Computed values

Compound	Space group	System	Functional	Quadrupole coupling eQVzz/h of ²⁷Al [MHz]	Net spin on the atom (in its Voronoi cell) [electrons]
wurtzite AlN	P63mc	Ca on Al's site next to Sc on Al's site, charge 0, spin 1/2, about C1 symmetry, nucleus: Al with 4 N at 1.85 to 1.93 Å, 1.93 Å from the atom with the most spin	r2SCAN on HSE06 geometries	9.03	-0.002